DFT results

compound, space group, case, method, remark, result
zirconium vanadium gallium nitride (ZrV5Ga2N2), Amm2, -, PBEsol+DMFT, -, largest persistent d-electron local moment in the paramagnet 0.338 Bohr magnetons; max. d-shell μ_inst 1.886 Bohr magnetons; quasiparticle mass enhancement 1.374
Ti-Au-Ag compound Ti2AuAg3, P4mm, with the lattice vectors of Sc2AuAg3, PBEsol+DMFT, -, largest persistent d-electron local moment in the paramagnet 0.695 Bohr magnetons; max. d-shell μ_inst 1.806 Bohr magnetons; quasiparticle mass enhancement 1.781
calcium nickel copper silicide (CaNiCuSi2), I-4m2, -, PBEsol+DMFT, -, largest persistent d-electron local moment in the paramagnet 0.064 Bohr magnetons; max. d-shell μ_inst 0.961 Bohr magnetons; quasiparticle mass enhancement 1.107
Ta-Mn compound TaMn, Pm-3m, -, PBEsol+DMFT, -, largest persistent d-electron local moment in the paramagnet 0.061 Bohr magnetons; max. d-shell μ_inst 1.752 Bohr magnetons; quasiparticle mass enhancement 1.167
Ni-Cu-Ga compound Ni2CuGa3, P-3m1, -, PBEsol+DMFT, -, largest persistent d-electron local moment in the paramagnet 0.034 Bohr magnetons; max. d-shell μ_inst 0.947 Bohr magnetons; quasiparticle mass enhancement 1.133
Fe2Pt3Co, C2/m, -, PBEsol+DMFT, -, largest persistent d-electron local moment in the paramagnet 2.739 Bohr magnetons; max. d-shell μ_inst 2.918 Bohr magnetons
Rh-Sn compound RhSn2, I4/mcm, -, PBEsol+DMFT, -, largest persistent d-electron local moment in the paramagnet 0.052 Bohr magnetons; max. d-shell μ_inst 1.156 Bohr magnetons; quasiparticle mass enhancement 1.060
V-Pt-Ag compound VPt2Ag, P4/mmm, -, PBEsol+DMFT, -, largest persistent d-electron local moment in the paramagnet 0.398 Bohr magnetons; max. d-shell μ_inst 1.914 Bohr magnetons; quasiparticle mass enhancement 1.261
Ti6Nb2Pd3Pt, I4mm, -, PBEsol+DMFT, -, largest persistent d-electron local moment in the paramagnet 0.322 Bohr magnetons; max. d-shell μ_inst 1.766 Bohr magnetons; quasiparticle mass enhancement 1.213
yttrium titanium oxide (YTiO), P4/nmm, -, PBEsol+DMFT, -, largest persistent d-electron local moment in the paramagnet 0.374 Bohr magnetons; max. d-shell μ_inst 1.653 Bohr magnetons; quasiparticle mass enhancement 1.372
cesium copper fluoride (Cs3CuF6), P-1, under 2 GPa pressure, PBEsol+DMFT, -, largest persistent d-electron local moment in the paramagnet 1.799 Bohr magnetons; max. d-shell μ_inst 1.846 Bohr magnetons
lithium zirconium ruthenium arsenide (LiZrRuAs), F-43m, -, PBEsol+DMFT, -, largest persistent d-electron local moment in the paramagnet 0.047 Bohr magnetons; max. d-shell μ_inst 1.446 Bohr magnetons
Co-Au-Cu-Sn compound CoAu2CuSn2, Immm, -1.5% strain applied along the [100] axis, PBEsol+DMFT, not the ground state, largest persistent d-electron local moment in the paramagnet 0.557 Bohr magnetons; max. d-shell μ_inst 1.475 Bohr magnetons; quasiparticle mass enhancement 1.626
Mn-Pd-Ni compound Mn4Pd3Ni, P4/mmm, -, PBEsol+DMFT, -, largest persistent d-electron local moment in the paramagnet 3.991 Bohr magnetons; max. d-shell μ_inst 4.070 Bohr magnetons
Cl4PdPtS4, P-1, -, PBEsol+DMFT, -, largest persistent d-electron local moment in the paramagnet 0.000 Bohr magnetons; max. d-shell μ_inst 0.959 Bohr magnetons
MAX-phase AlNTi2, -, -, PBEsol+DMFT, -, largest persistent d-electron local moment in the paramagnet 0.089 Bohr magnetons; max. d-shell μ_inst 1.553 Bohr magnetons; quasiparticle mass enhancement 1.168
Ti-Pb compound Ti3Pb, P63/mmc, -, PBEsol+DMFT, -, largest persistent d-electron local moment in the paramagnet 0.319 Bohr magnetons; max. d-shell μ_inst 1.706 Bohr magnetons; quasiparticle mass enhancement 1.342
nickel palladium copper phosphide (NiPd2Cu3P6), R-3, -, PBEsol+DMFT, -, largest persistent d-electron local moment in the paramagnet 0.029 Bohr magnetons; max. d-shell μ_inst 1.021 Bohr magnetons; quasiparticle mass enhancement 1.028
titanium germanide (TiGe), Cmcm, -, PBEsol+DMFT, -, largest persistent d-electron local moment in the paramagnet 0.080 Bohr magnetons; max. d-shell μ_inst 1.559 Bohr magnetons; quasiparticle mass enhancement 1.141
vanadium molybdenum tantalum sulfide (VMo2TaS8), Pmm2, -, PBEsol+DMFT, -, largest persistent d-electron local moment in the paramagnet 0.273 Bohr magnetons; max. d-shell μ_inst 1.796 Bohr magnetons; quasiparticle mass enhancement 1.157
vanadium tungsten tantalum oxide (VWTaO6), P42nm, -, PBEsol+DMFT, not the ground state, largest persistent d-electron local moment in the paramagnet 2.741 Bohr magnetons; max. d-shell μ_inst 2.908 Bohr magnetons
Fe-Ga-Al compound FeGa2Al6, P-62m, -, PBEsol+DMFT, -, largest persistent d-electron local moment in the paramagnet 0.363 Bohr magnetons; max. d-shell μ_inst 1.652 Bohr magnetons; quasiparticle mass enhancement 1.405
hafnium nickel phosphide (HfNiP), P-6m2, "+2.4% biaxial strain in (0001), no Poisson relaxation", PBEsol+DMFT, -, largest persistent d-electron local moment in the paramagnet 0.035 Bohr magnetons; max. d-shell μ_inst 0.992 Bohr magnetons; quasiparticle mass enhancement 1.081
V-Co-Zn compound VCo2Zn, I4/mmm, -, PBEsol+DMFT, -, largest persistent d-electron local moment in the paramagnet 0.382 Bohr magnetons; max. d-shell μ_inst 1.862 Bohr magnetons; quasiparticle mass enhancement 1.673